At the transition-state theory on optB88-vdW//r2SCAN+rVV10 level, the reaction Mo(PhEt)2 → C16H19Mo* + H* (by C-H scission; Mo(PhEt)2 = bis(ethylbenzene)molybdenum) on bare Co(0001) (1.47 nm² cell, gas at 10 Pa) (remark: r2SCAN+rVV10 missed its lab check on sticking probabilities; a higher saddle may lie on the way; a lower path may exist; the adsorbed molecule has a nearly broken bond; with estimated vibrations) shows an Arrhenius activation energy Ea with the adsorbed state as initial state, T = 250 °C of 0.48 eV and a common logarithm of the forward reaction rate coefficient (per second, from the adsorbed state) at 250 °C of 7.6.

At the transition-state theory on rev-vdW-DF2//r2SCAN+rVV10 level, the reaction [C6H6N]* + Si(NCO)4 → NCO* + [C6H6N]Si(NCO)3 at a full inhibitor layer of aniline (bound by aniline → C6H6N* + ½ H2; 5.4 per nm²), less one molecule per cell, on bare copper(111) (10 Pa gas pressure, 1.48 nm² cell) (remark: not checked against measurements; a higher saddle may lie on the way; a lower path may exist; an inhibitor lifts off the surface, over an unknown barrier; an unconfirmed saddle; its electronic state is in doubt; the true top may be higher; with estimated vibrations) shows an Arrhenius activation energy Ea with the adsorbed state as initial state, T = 250 °C of 1.17 eV, a common logarithm of the forward reaction rate coefficient (per second, from the adsorbed state) at 250 °C of 0.5, a log10 of the reverse rate constant in s⁻¹ at 250 °C of -1.8 and a log10 of the reaction probability at 250 °C of -14.4.

According to transition-state theory on optB88-vdW//r2SCAN+rVV10, the reaction TiBr4 → TiBr3* + Br* on pristine (100) surface of TiN (10 Pa gas pressure, 1.16 nm² cell) (remark: r2SCAN+rVV10 missed its lab check on sticking probabilities) has an Arrhenius activation energy Ea with the adsorbed state as initial state, T = 250 °C of 0.96 eV, a common logarithm of the forward reaction rate coefficient (per second, from the adsorbed state) at 250 °C of 4.1, a log10 of the reverse rate constant in s⁻¹ at 250 °C of 11.2 and a log10(r_fwd / s⁻¹) per site at 250 °C, reverse reaction neglected of 3.8.

At the transition-state theory on optB88-vdW//r2SCAN+rVV10 level, the reaction O-H* + HfCp(NMe2)3 → O-Hf(C5H5)(NMe2)2* + HNMe2 (HfCp(NMe2)3 = (cyclopentadienyl)tris(dimethylamido)hafnium) at a full inhibitor layer of (dimethylamino)dimethyl(octyl)silane (bound by SiMe2(nOct)(NMe2) + H* → SiC10H23* + C2H7N; 2.8 per nm²), less one molecule per cell, on a-SiO₂ slab with 4.1 surface OH per nm² (10 Pa gas pressure, 1.45 nm² cell) (remark: not checked against measurements; an unconfirmed saddle; one patch of a glass that a learned potential made; the reference layer relaxed to a lower form; the slab has a lower form; with estimated vibrations) shows an Arrhenius activation energy Ea with the adsorbed state as initial state, T = 250 °C of 1.11 eV, a common logarithm of the forward reaction rate coefficient (per second, from the adsorbed state) at 250 °C of -1.4, a log10 of the reverse rate constant in s⁻¹ at 250 °C of 6.3 and a log10 of the reaction probability at 250 °C of -9.9.

According to transition-state theory on rev-vdW-DF2//r2SCAN+rVV10, the reaction Ge-H* + Ru(tmm)(CO)3 → Ge-Ru(CO)3(tmm·H)* (Ru(tmm)(CO)3 = tricarbonyl(trimethylenemethane)ruthenium) on hydrogen-passivated Si₀.₅Ge₀.₅(100)-(2×1) surface with a single H on every dimer atom (10 Pa gas pressure, 1.22 nm² cell) (remark: this method missed its lab check on sticking probabilities; a higher saddle may lie on the way; an unconfirmed saddle; from a constrained structure, not a true saddle; one random arrangement of the alloy) has an Arrhenius activation energy Ea with the adsorbed state as initial state, T = 250 °C of 1.34 eV, a common logarithm of the forward reaction rate coefficient (per second, from the adsorbed state) at 250 °C of 0.4, a log10 of the reverse rate constant in s⁻¹ at 250 °C of -3.8 and a log10 of the reaction probability at 250 °C of -13.7.

According to transition-state theory on rev-vdW-DF2//r2SCAN+rVV10, the reaction MoCl5 → MoCl3* + Cl* + Cl* (in which further bonds part too) on hydroxylated wurtzite ZnO(0001), with 5.6 bridging OH per nm² (1.08 nm² cell, gas at 10 Pa) (remark: this method missed its lab check on sticking probabilities; a lower path may exist; includes a rearrangement of the surface; other bonds change too; the polar slab has an unscreened field) has an Arrhenius activation energy Ea with the adsorbed state as initial state, T = 250 °C of 0.58 eV and a common logarithm of the forward reaction rate coefficient (per second, from the adsorbed state) at 250 °C of 7.6.

According to transition-state theory on r2SCAN+rVV10, the reaction Ta(NtBu)(NMe2)3 → Ta(NtBu)(NMe2)2* + NMe2* (Ta(NtBu)(NMe2)3 = (tert-butylimido)tris(dimethylamido)tantalum) at a full inhibitor layer of (dimethylamino)trimethylsilane (bound by SiMe3(NMe2) → SiC5H14N* + ½ H2; 2.0 per nm²), less one molecule per cell, on bare Mo(110) (1.54 nm² cell, gas at 10 Pa) (remark: not checked against measurements; with estimated vibrations) has an Arrhenius activation energy Ea with the adsorbed state as initial state, T = 250 °C of 0.87 eV, a log10 of the pre-exponential factor for the reaction from the adsorbed state in s⁻¹ at 250 °C of 13.1, a common logarithm of the forward reaction rate coefficient (per second, from the adsorbed state) at 250 °C of 4.7, a log10 of the reverse rate constant in s⁻¹ at 250 °C of 7.0 and a log10(r_fwd / s⁻¹) per site at 250 °C, reverse reaction neglected of 4.0.

According to transition-state theory on r2SCAN+rVV10, the reaction O-H* + MoO2Cl2 → O-MoO2Cl* + HCl at a full inhibitor layer of (dimethylamino)dimethyl(3,3,3-trifluoropropyl)silane (bound by SiMe2(C2H4CF3)(NMe2) + H* → SiC5H10F3* + C2H7N; 1.8 per nm²), less one molecule per cell, on amorphous Al2O3 with 7.2 OH per nm² (1.11 nm² cell, gas at 10 Pa) (remark: not checked against measurements; one patch of a glass that a learned potential made; the slab has a lower form; with estimated vibrations) has an Arrhenius activation energy Ea with the adsorbed state as initial state, T = 400 °C of 0.86 eV, a log10 of the pre-exponential factor for the reaction from the adsorbed state in s⁻¹ at 400 °C of 13.2, a common logarithm of the forward reaction rate coefficient (per second, from the adsorbed state) at 400 °C of 6.8, a log10 of the reverse rate constant in s⁻¹ at 400 °C of 11.1 and a log10 of the reaction probability at 400 °C of -0.2.

According to transition-state theory on optB88-vdW//r2SCAN+rVV10, the reaction Hf(NMe2)4 → HfC8H24N4(H)* (in which the surface's O-H bond parts, with what it took from the surface in brackets; Hf(NMe2)4 = tetrakis(dimethylamido)hafnium) at a full inhibitor layer of benzoic acid (bound by PhCOOH + OH* → C7H5O2* + H2O; 5.0 per nm²), less one molecule per cell, on a-HfO₂ slab with 6.7 surface OH per nm² (10 Pa gas pressure, 1.19 nm² cell) (remark: not checked against measurements; from a constrained structure, not a true saddle; one patch of a glass that a learned potential made; with estimated vibrations) has an Arrhenius activation energy Ea with the adsorbed state as initial state, T = 250 °C of 1.56 eV, a common logarithm of the forward reaction rate coefficient (per second, from the adsorbed state) at 250 °C of -5.1, a log10 of the reverse rate constant in s⁻¹ at 250 °C of 6.0 and a log10(r_fwd / s⁻¹) per site at 250 °C, reverse reaction neglected of -11.7.

At the transition-state theory on r2SCAN+rVV10 level, the reaction Ru(EtCp)2 → C14H17Ru* + H* (by C-H scission, and then H2O leaves to the gas; Ru(EtCp)2 = bis(ethylcyclopentadienyl)ruthenium) at a full inhibitor layer of (dimethylamino)trimethylsilane (bound by SiMe3(NMe2) + H* → SiC3H9* + C2H7N; 2.7 per nm²) on OH-terminated a-MoO₃ (4.1 OH/nm²) as a model for molybdenum native oxide (10 Pa gas pressure, 1.46 nm² cell) (remark: not checked against measurements; from a constrained structure, not a true saddle; one patch of a glass that a learned potential made; with estimated vibrations) shows an Arrhenius activation energy Ea with the adsorbed state as initial state, T = 250 °C of 1.67 eV, a log10 of the pre-exponential factor for the reaction from the adsorbed state in s⁻¹ at 250 °C of 13.6 and a common logarithm of the forward reaction rate coefficient (per second, from the adsorbed state) at 250 °C of -2.5.

According to transition-state theory on optB88-vdW//r2SCAN+rVV10, the reaction [C4H9O3P]H* + HfCl4 → [C4H9O3P]HfCl3* + HCl at a full inhibitor layer of butylphosphonic acid (bound by BuPO3H2 → PC4H10O3* + ½ H2; 5.2 per nm²), less one molecule per cell, on bare cubic TaN(100), distorted (1.54 nm² cell, gas at 10 Pa) (remark: not checked against measurements; from a constrained structure, not a true saddle; its electronic state is in doubt; the ideal slab's distortion is peculiar to this cell; the reference layer relaxed to a lower form; with estimated vibrations) has an Arrhenius activation energy Ea with the adsorbed state as initial state, T = 250 °C of 2.00 eV, a common logarithm of the forward reaction rate coefficient (per second, from the adsorbed state) at 250 °C of -7.7 and a log10 of the reaction probability at 250 °C of -18.1.

According to transition-state theory on ωB97M-V//r2SCAN+rVV10, the reaction N-H* + RuCp2 → N-Ru(C5H5)* + CpH (RuCp2 = bis(cyclopentadienyl)ruthenium) on a-Si₃N₄ with 4.3 F/nm² and 4.3 NH/nm² (10 Pa gas pressure, 1.16 nm² cell) (remark: r2SCAN+rVV10 missed its lab check on sticking probabilities; a higher saddle may lie on the way; its edge-sharing tetrahedra may be unusually reactive; one patch of a glass that a learned potential made; the slab has a lower form) has an Arrhenius activation energy Ea with the adsorbed state as initial state, T = 250 °C of 2.73 eV, a common logarithm of the forward reaction rate coefficient (per second, from the adsorbed state) at 250 °C of -13.5, a log10 of the reverse rate constant in s⁻¹ at 250 °C of 3.9 and a log10(r_fwd / s⁻¹) per site at 250 °C, reverse reaction neglected of -19.6.

At the transition-state theory on optB88-vdW//r2SCAN+rVV10 level, the reaction HfCp(NMe2)3 → C11H22HfN3* + H* (by C-H scission; HfCp(NMe2)3 = (cyclopentadienyl)tris(dimethylamido)hafnium) at a full inhibitor layer of (dimethylamino)dimethyl(octyl)silane (bound by SiMe2(nOct)(NMe2) → SiC11H26N* + CH3*; 1.3 per nm²), less one molecule per cell, on bare tungsten(110) (10 Pa gas pressure, 1.48 nm² cell) (remark: not checked against measurements; the inhibitors move aside, over an unknown barrier; with estimated vibrations) shows an Arrhenius activation energy Ea with the adsorbed state as initial state, T = 250 °C of 0.75 eV, a common logarithm of the forward reaction rate coefficient (per second, from the adsorbed state) at 250 °C of 5.9, a log10 of the reverse rate constant in s⁻¹ at 250 °C of 1.7 and a log10 of the reaction probability at 250 °C of -0.1.

According to transition-state theory on optB88-vdW//r2SCAN+rVV10, the reaction O-H* + MoO2Cl2 → O-MoO2Cl* + HCl at a full inhibitor layer of (dimethylamino)trimethylsilane (bound by SiMe3(NMe2) + H* → SiC3H9* + C2H7N; 2.3 per nm²) on rutile SnO₂(110) terminated by 4.7 terminal and 4.7 bridging OH groups per nm² (10 Pa gas pressure, 1.29 nm² cell) (remark: not checked against measurements; from a constrained structure, not a true saddle; sensitive to the slab's thickness; the products lie above the transition state; with estimated vibrations) has an Arrhenius activation energy Ea with the adsorbed state as initial state, T = 400 °C of 0.69 eV, a common logarithm of the forward reaction rate coefficient (per second, from the adsorbed state) at 400 °C of 7.3 and a log10 of the reaction probability at 400 °C of -8.6.

According to transition-state theory on r2SCAN+rVV10, the reaction O-H* + TiCl4 → O-TiCl3* + HCl at a full inhibitor layer of (dimethylamino)trimethylsilane (bound by SiMe3(NMe2) + H* → SiC3H9* + C2H7N; 3.4 per nm²), less one molecule per cell, on a-TiO₂ slab with 4.1 surface OH per nm² (10 Pa gas pressure, 1.46 nm² cell) (remark: not checked against measurements; one patch of a glass that a learned potential made; with estimated vibrations) has an Arrhenius activation energy Ea with the adsorbed state as initial state, T = 250 °C of 0.78 eV, a log10 of the pre-exponential factor for the reaction from the adsorbed state in s⁻¹ at 250 °C of 13.1, a common logarithm of the forward reaction rate coefficient (per second, from the adsorbed state) at 250 °C of 5.5, a log10 of the reverse rate constant in s⁻¹ at 250 °C of 7.3 and a log10 of the reaction probability at 250 °C of -1.9.

According to transition-state theory on rev-vdW-DF2//r2SCAN+rVV10, the reaction Ru(dmbd)(CO)2* + H2 → Ru(dmbd)(CO)2(H2) (which leaves the surface) on wurtzite CoO(0001) with 5.7 bridging OH per nm² (a model of cobalt's native oxide), carrying the product of Ru(dmbd)(CO)3 → Ru(dmbd)(CO)2* + CO (10 Pa gas pressure, 1.40 nm² cell) (remark: not checked against measurements; this method nearly closes the oxide's gap) has an Arrhenius activation energy Ea with the adsorbed state as initial state, T = 250 °C of 1.03 eV, a common logarithm of the forward reaction rate coefficient (per second, from the adsorbed state) at 250 °C of 1.6 and a log10 of the reaction probability at 250 °C of -11.7.